Calculated properties

According to DFT (PBEsol), Co2Ni in P-3m1, #164 has a magnetic moment per atom of 1.30 μ_B/atom.